Compound, Case, Theory, Effective coordination number of Ca, Mean bond length of Ca [Å], Effective coordination number of Hf, Mean bond length of Hf [Å], Effective coordination number of O, Mean bond length of O [Å]
"P21/c HfO₂ with 3.12% of the cations replaced by Ca, charge-balanced by O vacancies at 1.56% site concentration", "in-plane lattice fixed to the polar phase's (001) plane at +3% biaxial strain, most stable orientation of this phase, one Hf₃₁CaO₆₃ special quasirandom structure", r²SCAN+rVV10, 5.9, 2.275, 6.6, 2.128, 3.4, 2.132